{"formula": "Sr₃Pd₂As₃", "sg": "#63", "case": "(0 0 1) facet, t_film = 7.9 Å", "xc": "MS1", "density of states within about 0.2 eV of the Fermi level [states/eV per atom]": 0.627}